We ran DFT-r2SCAN on tetragonal LaPtAlSi$_2$ [I4mm, no. 107] and found that its per-atom electron population of the occupied La(5d) states is 2.2, its centre of gravity of the occupied La 5d states with respect to the Fermi energy is -3.12 eV, its per-atom electron population of the occupied La(4f) states is 0.2, its centre of gravity of the occupied La 4f states with respect to the Fermi energy is -1.87 eV, its per-atom electron population of the occupied Pt(5d) states is 8.9 and its centre of gravity of the occupied Pt 5d states with respect to the Fermi energy is -4.65 eV. We ran DFT-r2SCAN on triclinic Ca$_4$AlTi$_3$Si$_4$O$_{19}$F [P$\bar{1}$, no. 2] and found that its electron effective mass m$_n$* (density of states) is 3.4 m₀, its conduction-band effective DOS at 300 K is 1.6e+20 cm^-3, its ΔE to next CB is 0.02 eV, its effective mass (holes) is 8.3 m₀, its valence band DOS mass is 7.7 m₀ and its 300 K effective density of valence-band states N$_V$ is 5.4e+20 cm^-3. We ran r2SCAN+U on rhombohedral NaLiNi$_2$F$_6$ [R3, no. 146] and found that its NN Ni–F separation is 1.98 Å, its NN Li–F separation is 2.03 Å and its NN Na–F separation is 2.17 Å. When monoclinic RbRe$_2$O$_2$F$_9$ [P2/c, no. 13] is calculated with r2SCAN+rVV10, the avg. Bader vol. (Rb) is 23.8 Å3, the avg. Bader vol. (Re) is 9.6 Å3, the avg. Bader vol. (O) is 15.7 Å3 and the avg. Bader vol. (F) is 14.0 Å3. We ran DFT-r2SCAN on orthorhombic Sc$_6$Cu$_5$In [Cmmm, no. 65] and found that its 400–700 nm absorption cross section per volume of a sphere in water in the small-particle limit is 22 μm²/μm³ and its 700–1350 nm absorption cross section per volume of a sphere in water in the small-particle limit is 10 μm²/μm³. When RhVO4 [Cmcm] is calculated with DFT-r2SCAN, the formation enthalpy is -1.86 eV/atom. When orthorhombic La$_6$Mg$_5$Zn [Cmmm, no. 65] is calculated with DFT-r2SCAN, the 400–700 nm absorption cross section per volume of a sphere in water in the small-particle limit is 20 μm²/μm³ and the 700–1350 nm absorption cross section per volume of a sphere in water in the small-particle limit is 4.7 μm²/μm³. When TlAuPuSe3 [Cmcm] is calculated with r2SCAN+rVV10, the atomic volume is 26.3 Å^3/atom. We ran r2SCAN+rVV10 on orthorhombic K$_8$Bi$_2$Se [Immm, no. 71] and found that its atomic volume is 39.2 Å^3/atom. We ran r2SCAN+rVV10 on triclinic C$_{17}$H$_{14}$ClFN$_2$O [P$\bar{1}$, no. 2] and found that its per-atom electron population of the occupied N(2p) states is 3.3, its band center ε_2p − E$_{VBM}$ of occupied N states is -5.10 eV, its per-atom electron population of the occupied Cl(3p) states is 5.1, its band center ε_3p − E$_{VBM}$ of occupied Cl states is -3.58 eV, its per-atom electron population of the occupied F(2p) states is 5.3 and its band center ε_2p − E$_{VBM}$ of occupied F states is -6.29 eV. When cubic La$_{12}$Ru$_6$Sn [Im$\bar{3}$, no. 204] is calculated with DFT-r2SCAN, the 400–700 nm absorption cross section per volume of a sphere in water in the small-particle limit is 14 μm²/μm³ and the 700–1350 nm absorption cross section per volume of a sphere in water in the small-particle limit is 4.1 μm²/μm³. We ran DFT-r2SCAN on Sc2MnGa8 [P4/mmm] and found that its atomic volume is 16.7 Å^3/atom. We ran DFT-r2SCAN on tetragonal MgIr$_2$Si$_2$ [I4/mmm, no. 139] and found that its Si–Si nearest-neighbor distance is 2.32 Å, its NN Ir–Si separation is 2.37 Å and its NN Mg–Si separation is 3.10 Å. When tetragonal LaCu$_6$Ge$_2$ [P4/mmm, no. 123] is calculated with DFT-r2SCAN, the density of states at the Fermi energy is 0.35 per eV per atom. When monoclinic Sn$_3$O$_4$ [P2$_1$/c, no. 14] is calculated with r2SCAN+rVV10, the band gap pressure coefficient is -176 meV/GPa, the calculated bandgap volume deformation potential α$_V$ is 5.93 eV and the hydrostatic bulk modulus is 33.8 GPa. When tetragonal NbPt$_9$Ga$_2$ [P4/mmm, no. 123] is calculated with DFT-r2SCAN, the imaginary part of the interband dielectric function at 3 eV is 23 and the imaginary part of the interband dielectric function at 5 eV is 7.7.